compound  symmetry  method  result
CrSiTe4  C2/m  r²SCAN+rVV10  abs(m_spin) on Cr (SOC) 2.90 μ_B
Ni5(TeO3)4Br2  C2/c  r²SCAN+U+rVV10  largest spin magnetic moment in an atom-centered sphere 1.70 μ_B; total energy of the lowest non-AM ordering minus that of the lowest AM ordering -3.1 meV per magnetic atom
CaMnIn4S8  R3m  r²SCAN  DOS at the Fermi level 0.007 per eV per atom
Y2Sc2CBi2  I4/mmm  r²SCAN  n(Y 4d) per atom summed over filled states 2.1; n(Sc 3d) per atom summed over filled states 1.8; scandium 3d band centre (filled states only, Fermi level at zero) -2.52 eV; n(C 2p) per atom summed over filled states 3.5; carbon 2p band centre (filled states only, Fermi level at zero) -2.87 eV; n(Bi 6s) per atom summed over filled states 1.6